Computed values

Fe₂O₂(OH)₂·H₂O (space group P2₁, no. 4); r2SCAN+U+rVV10; B0 100 GPa
BiRu₂O₆ (space group P3̄1m, no. 162); r2SCAN meta-GGA; energy gain ΔE of the spin-spiral (SS) state vs. the lowest collinear state 0.0 meV per magnetic atom; relative reduction in the energy cost of a spin twist due to competing magnetic couplings 0.00 %; spin-spiral turn angle between the closest neighbors that turn, measured from collinear alignment 0.00 °; spin-spiral twist rate q 0 ° per nm
LiScMg₂Cr₄Si₄ (space group P4/nmm, no. 129); r2SCAN+DMFT at 600 K with a fixed double counting, paramagnetic; energy gap from paramagnetic DMFT 0.0 eV; largest instantaneous local magnetic moment along one axis from DMFT 2.24 μ_B; largest PM-state long-lived site magnetic moment along one axis calculated with DMFT 1.07 μ_B
L10 PdCd; HSE06 hybrid DFT; calculated bandgap 0.00 eV
Ti₂VO₆ (space group P4₂/mnm, no. 136); r2SCAN+U; E_form -3.00 eV atom⁻¹
TaRu₃B (space group Pm3̄m, no. 221); r2SCAN meta-GGA; calculated bandgap 0.00 eV
Sc₄NbS₈(011̄2) slab (space group R3̄m, no. 166); r2SCAN meta-GGA; E_surf 0.48 J m-2
zinc molybdate (space group I4̄, no. 82); r2SCAN meta-GGA; E_form -1.94 eV atom⁻¹ [experimental value: ZnMoO4 (P-1): formation enthalpy = -1139.7 kJ/mol]
LaWO5 (space group P21/c); r2SCAN+rVV10; E_form -2.76 eV atom⁻¹
Y7Ge (space group P21/c); r2SCAN meta-GGA (remark: the magnetic order is undecided); net magnetic moment μ 0.49 μB/atom
BaYScZrO6 (space group R3); HSE06 hybrid DFT; calculated bandgap 5.91 eV
TmFePd₆(110) slab (space group P4/mmm, no. 123); r2SCAN meta-GGA; E_surf 1.73 J m-2